At the ωB97X-D3(BJ) level, gaseous RhMe (name: methylrhodium) (remark: a ground state's spin is unsure) shows a Rh-C distance of 2.028 Å.